DFT-r2SCAN predicts that Zr₄TiSiSb₂ (I4/mcm, No. 140) (remark: metallic, and in good metals electrons carry most of the heat) has a K/μ of 1.90, a longitudinal wave velocity of 5.54 km s⁻¹, a shear wave velocity of 3.08 km s⁻¹, an average acoustic velocity of 3.43 km s⁻¹, a Debye temp. of 375 K and a glass limit of κ_lat of 0.88 W m-1 K-1.
DFT-r2SCAN predicts that La₃Y₃MgS₈ (R3̄m, No. 166) (remark: metallic, and in good metals electrons carry most of the heat) has a K/μ of 1.82, a longitudinal wave velocity of 5.61 km s⁻¹, a shear wave velocity of 3.16 km s⁻¹, an average acoustic velocity of 3.51 km s⁻¹, a Debye temp. of 362 K and a glass limit of κ_lat of 0.79 W m-1 K-1.
r²SCAN+rVV10 predicts that Cs₂MgInSb₂ (Ibam, No. 72) has a reflectivity at 450 nm of 32 %, a reflectivity at 550 nm of 34 %, a reflectivity at 633 nm of 38 % and a reflectivity at 650 nm of 37 %.
DFT-r2SCAN gives La2ScPd4Ga3 (P-4m2) a L* of 78, a CIELAB a* of -2, a b* coordinate in CIELAB colour space of 11 and a C*ab of 11.
r²SCAN+rVV10 gives RbPuSn₂Br₈ (P1̄, No. 2) a Js of 0.14 T.
DFT-r2SCAN gives Ca2Rh4PdAs3 (P-4m2) an EFG tensor eigenvalue Vzz for Ca of -1.05 ×10²¹ V/m², a (Vxx − Vyy)/Vzz at the Ca site of 0.83, a magnitude of e²qQ/h at the Ca site of 1.03 MHz and a highest nuclear quadrupole resonance frequency of calcium of 0.205 MHz.
r²SCAN+rVV10 shifted to the HSE06 gap predicts that CdSnBr4 (C2/m) has a refractive index in the long-wavelength limit of 2.18, an ε_inf of 4.74, a real part of the complex refractive index at 589 nm of 2.29, a Δn (long-wavelength limit) of 0.095, a 589 nm birefringence of 0.106 and an Abbe coefficient of 14.
r²SCAN+rVV10 predicts that C₈H₁₀Cl₂O₂Ru (P1̄, No. 2) has a m*_DOS (electrons) of 4.8 m_0, an effective conduction band density of states (300 K) of 2.7e+20 cm^-3, an energy difference between the first and second conduction bands of 0.16 eV, an effective hole mass of 5.4 m_0, a valence-band density-of-states effective mass of 4.7 m_0 and an effective density of states for holes at T = 300 K of 2.5e+20 cm^-3.
r²SCAN+rVV10 gives Tl₂Hg₃Te₄ (C2/c, No. 15) a 11 component of the elastic stiffness tensor in Voigt notation of 35.3 GPa, a 12 component of the elastic stiffness tensor in Voigt notation of 23.9 GPa, a 13 component of the elastic stiffness tensor in Voigt notation of 13.1 GPa, a 22 component of the elastic stiffness tensor in Voigt notation of 51.1 GPa, a 23 component of the elastic stiffness tensor in Voigt notation of 22.6 GPa and a 33 component of the elastic stiffness tensor in Voigt notation of 31.8 GPa.
r²SCAN+rVV10 gives the 237Np Mössbauer spectrum of Rb₃Ce₃NpS₈ (R3̄m, No. 166) an isomer shift at Np nuclei (NpAl₂ standard) of 0.00 mm/s.
DFT-r2SCAN gives SrPdO(PO₄) (C2/c, No. 15) a width of the photon-energy range with hyperbolic dispersion of 1.02 eV and a mean imaginary part of the interband dielectric function from 800 to 2500 nm of 2.6.
DFT-r2SCAN gives ScNi12Sn3 (P4/mmm) a ρλ along the worst axis of 43.1 ×10⁻¹⁶ Ω m² and a degree of transport spin polarisation of 18 %.